{"compound": "Mg₃ZnO₂S₂", "space_group": "Pmm2, no. 25", "method": "mBEEF", "remark": "doubtful: the cell and its end members may not have kept one structure", "mixing enthalpy with respect to Pmmn Mg₂OS and Pmmn Zn₂OS [meV atom⁻¹]": -33.14}
{"compound": "ordered HgS₀.₇₅Se₀.₂₅", "space_group": "Pmm2, no. 25", "method": "PBEsol", "shear modulus (VRH average) [GPa]": 15.13, "E_Hill [GPa]": 41.75, "ν_VRH": 0.380, "aggregate compressional wave velocity VP [km s⁻¹]": 3.173, "polycrystalline shear wave velocity [km s⁻¹]": 1.397, "Debye temperature (elastic) [K]": 158.2}
{"compound": "aluminium tantalate", "space_group": "C2/c, no. 15", "method": "DD-RSH-CAM", "computed lowest direct band-gap energy E_dir [eV]": 6.274}
{"compound": "Cs2SrH4", "space_group": "I4/mmm", "method": "r2SCAN", "V/N [Å³/atom]": 26.2}